ε-Ag2V4O11 in C2/m | DFT (r2SCAN) | bulk modulus B_0 90 GPa